Formula; Symmetry; Theory; Remark; Result
hexagonal WC(10-10) on tetragonal Ta3B2(100); -; r²SCAN+rVV10; -; "work of separation 5.28 J/m²; shortest distance across 1.52 Å; contact potential 0.910 eV"
film of tetragonal Ba2Nb5O9(001) on monoclinic AlNbO4(001); -; r²SCAN+rVV10 with HSE06 band edges; this method failed a lab check: a barrier's change between two metals on one substrate; "electron barrier 0.314 eV; hole barrier 4.80 eV"
cubic Co2MnGa(100) on monoclinic Al2O3(100); -; r²SCAN+rVV10; this method failed a lab check: work of separation; work of separation 1.59 J/m²
CaPbF4(201) surface; P4/mmm; r2SCAN; -; surface energy 0.4 J/m²
rocksaline MgMoN2(0001)/paraelectric BaAl2O4(10-10) heterojunction, lattice match 2; -; r²SCAN+rVV10 with HSE06 band edges; -; "valence offset (film less substrate) 5.75 eV; conduction offset (film less substrate) 1.39 eV"
Ge/Si0.375Ge0.625 heterostructure, pseudomorphic on Ge(001); -; HSE06 + SOC; -; "electron barrier from the first layer into the second -0.217 eV; hole barrier from the first layer into the second 0.220 eV; computed first layer's gap 0.716 eV; computed second layer's gap 0.719 eV"
fcc Al(100) on tetragonal KAlF4(001); -; r²SCAN+rVV10; -; "shortest distance across 3.53 Å; interface dipole 0.304 eV"
fcc Ag(100) on monoclinic Bi2O3(010); -; r²SCAN+rVV10; this method failed a lab check: work of separation; work of separation 0.610 J/m²